First-principles data

TASK gives a Si dangling bond (backed by two Si and one O) near the interface of SiO2 on Si(001) (model 3) (distance from interface 2 into the Si: 0.8 Å) (remark: one site in one model; one charge is only metastable; the same calculation in HSE06 failed its lab check) an energy of the 0/-1 charge transition level above the valence-band maximum of silicon of 1.26 eV.
r²SCAN gives an O vacancy near the interface of La-doped HfO2/SiO2 on Si(001) (0.2 Å into the amorphous HfO2 from interface 2, the first interface of SiO2 with HfO2) (remark: one site in one model; one charge is only metastable; includes a wider rearrangement of the stack; a lower structure may be missing; the same calculation in HSE06 missed its lab check) an energy of the +2/+1 charge transition level above the valence-band maximum of silicon of 1.91 eV and an energy of the +2/0 charge transition level above the valence-band maximum of silicon of 1.18 eV.
HSE06 predicts that a dangling bond on an N atom bonded to two Si, near the Si3N4–Si(001) interface (distance from interface 2 into the amorphous Si3N4: 0.1 Å) (remark: one site in one model; the glass itself may hold the carrier; this method missed its lab check) has an energy of the 0/-1 charge transition level above the valence-band maximum of silicon of 0.05 eV, a distance of the (0/-1) trap level below E_C of Si of 1.07 eV, an ε(0/-1) − E_VBM, a-Si3N4 of 1.49 eV and an E_CBM(a-Si3N4) − ε(0/-1) of 2.95 eV.
r²SCAN gives near-interface H interstitial in Si4O5N2/Si(001) (bonded to 1 N (charge +1) or 1 Si (charge -1), 0.1 Å into Si from interface 1) (remark: one site in one model; one charge is only metastable; the same calculation in HSE06 missed its lab check) an energy of the +1/0 charge transition level above the valence-band maximum of silicon of 1.17 eV and an energy of the +1/-1 charge transition level above the valence-band maximum of silicon of 0.77 eV.